DFT (r2SCAN) predicts that PdS (space group P42/mmc) has a length of lattice vector a of 3.498 angstrom and a unit-cell parameter c of 6.165 angstrom.
HISS gives the (100) facet of orthorhombic NbNiAs (space group Pnma, No. 62) (12.5 Å thick layer) a calculated bandgap energy of 0.00 eV.
DFT (LDA) predicts that a neutral Sc-on-In antisite in ScCo2In (space group P4/mmm) (32-atom cell) has a density of electronic states g(E) within roughly 0.4 eV on either side of the Fermi level of 0.614 states/eV per atom.
PET-OMat-S (machine-learned potential) gives orthorhombic Hf$_2$TiCu$_3$Ga$_3$ (space group Amm2, No. 38) an E$_f$ of -0.33 eV atom⁻¹.
PET-MAD-S 1.6 (machine-learned potential) gives the (110) facet of cubic TaIrGe (space group F$\bar{4}$3m, No. 216) (8.4 Å thick layer) a surface formation energy of 2.38 J/m^2.
DFT-PBEsol gives a neutral O vacancy in CsK2CoO2 (space group I4/mmm) (30-atom cell) a M$_{tot}$ per cell of 10 μ_B and a maximum spin magnetic moment on a single atom of 1.649 μ_B.
DFT-PBEsol predicts that Pb₆Cd₂TeSSe₆ (space group I4mm) has an E$_f$ of -0.46 eV atom⁻¹.
hybrid DFT (HSE06) gives the (110) facet of monoclinic Zr$_2$CoGe (space group P2$_1$/m, No. 11) (9.0 Å thick layer) a calculated bandgap energy of 0.00 eV.
DFT-PBEsol gives Mg2AlGa3O8 (space group R-3m) an average high-frequency dielectric constant of 3.532, a n$_∞$ (orientational average) of 1.879 and a birefringence n$_∥$ − n$_⊥$ relative to the optic axis of -0.027.
hybrid DFT (HSE06) gives rhombohedral Mn$_2$InTaO$_6$ (space group R3, No. 146) a calculated widest gap in the density of states around E$_F$ of 3.705 eV, a calculated energy gap between occupied and unoccupied states of 3.705 eV and a maximum spin magnetic moment on a single atom of 4.393 μ_B.
DFT-PBEsol predicts that Zn2Ta3NbN8 (space group R-3m) has a calculated density of 8.872 g/cc, an average nearest-neighbor distance of 2.052 angstrom, a length of lattice vector a of 6.150 angstrom, a unit-cell parameter c of 15.06 angstrom, a Ta–neighbour distance averaged over the 6 closest atoms of 2.088 angstrom and a Nb–neighbour distance averaged over the 6 closest atoms of 2.090 angstrom.
GAM predicts that the (110) facet of orthorhombic Ir$_5$Rh (space group Amm2, No. 38) (3.5 Å thick layer) has a density of electronic states g(E) within roughly 0.2 eV on either side of the Fermi level of 1.616 states/eV per atom.
As measured, undoped CaIn2O4 (Pnma) has a band gap of 3.2 eV (powder, approximate, RuO2-loaded photocatalyst). DFT (r2SCAN) predicts that a neutral calcium vacancy defect in orthorhombic CaIn$_2$O$_4$ (space group Cmcm, No. 63) (28 atoms/cell) has a calculated widest gap in the density of states around E$_F$ of 1.291 eV and a calculated energy gap between occupied and unoccupied states of 0.056 eV.
rVV10 gives iodine incorporated on the tellurium sublattice (6-fold site) in Bi2Te3-type In$_2$Te$_3$ (space group R$\bar{3}$m, No. 166) (1 out of 21) a density of electronic states g(E) within roughly 0.4 eV on either side of the Fermi level of 0.354 states/eV per atom.
DFT-PBEsol predicts that fluorine incorporated on the oxygen sublattice (site 1 of 2) in rhombohedral CdBi$_2$PbO$_6$ (space group R3, No. 146) (1 out of 24) (remark: doubtful) has a calculated widest gap in the density of states around E$_F$ of 0.835 eV.
r2SCAN+D3(BJ) gives manganese incorporated on the antimony sublattice (6-fold site) in trigonal YSb$_4$Te$_7$ (space group P$\bar{3}$m1, No. 164) (1 out of 12) (remark: doubtful: it includes the strain energy of another functional's geometry) a ΔE$_{sub}$ of -1.39 eV.
DFT-PBEsol predicts that the (010) facet of monoclinic CsHgBrI$_2$ (space group P2$_1$/m, No. 11) (10.1 Å thick layer) has an electron affinity χ of 3.84 eV.
SevenNet-0 (machine-learned potential) predicts that monoclinic Ta$_2$CoSi$_2$ (space group C2/m, No. 12) has a frequency of the lowest Γ-point optical mode (negative values denote imaginary frequencies) of 55.49 cm-1.
hybrid DFT (HSE06) gives molybdenum incorporated on the palladium sublattice in cubic PdSe$_2$ (1 out of 8) a density of electronic states g(E) within roughly 0.4 eV on either side of the Fermi level of 0.442 states/eV per atom.
HSEsol gives orthorhombic MgZn$_2$S$_2$Se (space group Imm2, No. 44) a m$_e$* of 0.19 mₑ.
PBEsol+DMFT predicts that a neutral interstitial lithium atom in trigonal HfVBr$_6$ (space group P$\bar{3}$1m, No. 162) (24 atoms/cell) has a largest long-lived d-shell local moment in the paramagnetic state of 2.745 μ_B and an instantaneous d-shell moment (maximum over sites) of 2.900 μ_B.
hybrid DFT (HSE06) gives a neutral Ga-on-Pd antisite in Ca2Pd3Ga (space group R-3m) (24-atom cell, from the pure elements) (remark: doubtful: it includes the strain energy of another functional's geometry) a formation energy of 0.85 eV.
hybrid DFT (HSE06) gives the (100) facet of orthorhombic CaTiN$_2$ (space group Pmmn, No. 59) (7.2 Å thick layer) an ionisation energy of 4.10 eV.
r2SCAN+SOC predicts that lutetium incorporated on the molybdenum sublattice in 2H-MoTe$_2$ (space group P6$_3$/mmc, No. 194) (1 out of 8) (remark: doubtful: it includes the strain energy of another functional's geometry) has a ΔE$_{sub}$ of -0.42 eV.